DFT results

modified-fluorite ruthenium dioxide by vdW-DF-cx -> mean density of states in a window of roughly ±0.4 eV centred on E_F 0.549 states/eV per atom
GaB4As3PSb [P1, #1] by r2SCAN -> harmonic average of the effective mass of holes over crystal directions 0.219 m_e, ΔH_mix relative to GaB4P4Sb (I-4) and GaB4As4Sb (I-4) 1.791 meV per atom
VSb2Se4 [P-1, #2], Ti on the vanadium site (Ti_V) (site 1 of 2), sublattice concentration 1/4 by HSE06 -> mean density of states in a window of roughly ±0.4 eV centred on E_F 0.033 states/eV per atom, spin polarization ratio near the Fermi energy 67.88 %, net spin magnetization integrated over the cell 11 μ_B, max. atomic spin moment m_s 2.695 μ_B
PtNi2Cu3(11-20) surface [P-6m2, #187], thickness t = 6.4 Å by HSE06 (remark: doubtful: it includes the strain energy of another functional's geometry) -> surface energy σ 1.1 J m⁻²
Ba4ZnAl [P4/mmm, #123], neutral Ba self-interstitial (Ba_i), supercell size: 24 atoms by r2SCAN+rVV10+SOC -> mean density of states in a window of roughly ±0.4 eV centred on E_F 0.941 states/eV per atom
Ti5Nb3CN7 [Cm, #8], W on the Ti site (WTi) (site 3 of 4), sublattice concentration 1/10 by PBEsol -> mean density of states in a window of roughly ±0.4 eV centred on E_F 0.398 states/eV per atom
NaCa3Bi2H [Immm], (100) surface, 11.5 Å film by vdW-DF-cx (remark: doubtful: it includes the strain energy of another functional's geometry) -> surface energy σ 1.0 J m⁻²
MgIn2HfO6 [R3, #146], neutral interstitial H atom (H_i), 40-atom host supercell, chemical potentials taken from the elemental phases by PBEsol -> formation energy E_f 1.2 eV
SrMgGa4, (10-10) film, about 12 Å thick (on the ordered crystal's own axes), with In for the outermost Ga by r2SCAN (remark: doubtful) -> mean density of states in a window of roughly ±0.2 eV centred on E_F 0.386 states/eV per atom
GaAlS3 [Cmc21, #36], two-dimensional (2D) nanosheet, 2L by r2SCAN -> CBM depth below vacuum 3.7 eV
WMoSSe3 [P21/m, #11], two-dimensional (2D) nanosheet, 1-layer by HSE06 (remark: doubtful) -> CBM depth below vacuum 3.9 eV
Nb4WSi3 [I4/mcm, #140] by HSE06 (remark: doubtful: it includes the strain energy of another functional's geometry) -> ΔH_f -0.7 eV atom⁻¹
Pt2Se3Te, neutral Pt vacancy (next to 5 Se and 1 Te) in a sheet, 24-atom cell by r2SCAN+D3(BJ) -> vertical distance between the top and bottom atoms 8.227 angstrom
ScAgTe2(101) surface [P-421m, #113], thickness t = 15.1 Å by PET-OMat-S (machine-learned potential) -> surface energy σ 0.3 J m⁻²
ZrTi3C3N [R3m, #160], neutral Ti vacancy (VTi) (site 3 of 3), supercell size: 32 atoms by PBEsol -> mean density of states in a window of roughly ±0.4 eV centred on E_F 0.222 states/eV per atom
copper aluminum ditelluride [I-42d, #122] by HSE06 -> calculated largest energy gap near the Fermi level 2.179 eV, calculated ε(lowest unoccupied) − ε(highest occupied) 2.179 eV; vs experiment: band gap 2.06 eV (approximate)
Ni2CuAl2 [R3m, #160] by EAM (force field) (remark: doubtful: it relaxed to a cell whose proportions differ from the given one's by over 8%; without LO-TO splitting) -> ω_max(Γ) 282 cm⁻¹
TiAu2(101) surface [I4/mmm, #139], thickness t = 12.7 Å by HSE06 (remark: doubtful: it includes the strain energy of another functional's geometry) -> surface energy σ 1.9 J m⁻²
Co7ReFe8 [Cmmm], middle pair by r2SCAN -> mean density of states in a window of roughly ±0.4 eV centred on E_F 0.470 states/eV per atom, spin polarization ratio near the Fermi energy -25.38 %, net spin magnetization integrated over the cell 73.49 μ_B, max. atomic spin moment m_s 3.161 μ_B
WIr, (110) film, about 8 Å thick ({100} on the underlying cubic axes), with Co for the outermost Ir by LDA -> mean density of states in a window of roughly ±0.2 eV centred on E_F 1.196 states/eV per atom, max. atomic spin moment m_s 0.006 μ_B
Cu2In2Sb [C2/m, #12] by PBEsol (remark: without LO-TO splitting) -> ω_max(Γ) 214 cm⁻¹
V2Pd9Ni [P4/mmm] by PBEsol -> mean density of states in a window of roughly ±0.4 eV centred on E_F 1.238 states/eV per atom, spin polarization ratio near the Fermi energy 12.27 %, max. atomic spin moment m_s 0.201 μ_B
Pt5NiGeSi2 [Cm, #8], neutral Pt vacancy (VPt) (11-fold site), supercell size: 27 atoms by PBEsol -> mean outward displacement of first-shell atoms from the defect site -0.002 angstrom, largest atomic shift in the host crystal 0.614 angstrom
As2S2Se, two-dimensional (2D) nanosheet by HSE06 -> CBM depth below vacuum 3.3 eV
Ti3Ir2CuGaAl2(010) surface [Amm2, #38], thickness t = 6.2 Å by HSE06 (remark: doubtful: it includes the strain energy of another functional's geometry) -> surface energy σ 2.6 J m⁻²
TiNbGe(10-10) surface [P-62m, #189], thickness t = 17.8 Å by HSE06 (remark: doubtful: it includes the strain energy of another functional's geometry) -> surface energy σ 2.4 J m⁻²
ScCuZnAl [F-43m], Mn substituting for Sc, 1 in 8 by HSE06 (remark: doubtful: it includes the strain energy of another functional's geometry) -> energy of substitution 1.5 eV
Sr5Nb3VO15 [P3m1, #156] by PBEsol -> ΔH_f -3.0 eV atom⁻¹
La2AsSb [P63/mmc, #194] by WC -> mean density of states in a window of roughly ±0.2 eV centred on E_F 0.193 states/eV per atom
TiTa8 [I4/mmm], (100) surface, 9.8 Å film by HSE06 -> electron work function 3.7 eV
Ti3GaC [P4/mbm] by PET-OMAD-S (machine-learned potential) (remark: doubtful) -> C44 61.57 GPa, ν_VRH 0.269, v_L (polycrystal) 6.901 km s⁻¹, S-wave velocity of the polycrystalline material 3.879 km s⁻¹, Debye temperature Θ_D from the average sound velocity 533.7 K
CaLaPd4Ga2 [P-6m2] by PET-OMAD-S (machine-learned potential) -> lowest zone-center optical phonon frequency (negative if imaginary) 48.54 cm⁻¹